NiSr₂Ge₃ (Pmm2, No. 25) by r2SCAN → imaginary dielectric function ε_2 (interband only) at 3 eV 10, imaginary dielectric function ε_2 (interband only) at 5 eV 7.1
InZn₂Mg₂ (P4/mbm, No. 127) by r2SCAN → imaginary dielectric function ε_2 (interband only) at 3 eV 11, imaginary dielectric function ε_2 (interband only) at 5 eV 1.7
Ir₄TaMg₃ (P4/mmm, No. 123) by r2SCAN → imaginary dielectric function ε_2 (interband only) at 3 eV 15, imaginary dielectric function ε_2 (interband only) at 5 eV 9.6
AlGa₈Pt₆ (R3̄, No. 148) by r2SCAN → imaginary dielectric function ε_2 (interband only) at 0.5 eV 32, imaginary dielectric function ε_2 (interband only) at 0.75 eV 23, imaginary dielectric function ε_2 (interband only) at 1 eV 13, imaginary dielectric function ε_2 (interband only) at 1.25 eV 11, imaginary dielectric function ε_2 (interband only) at 1.5 eV 12, imaginary dielectric function ε_2 (interband only) at 2 eV 16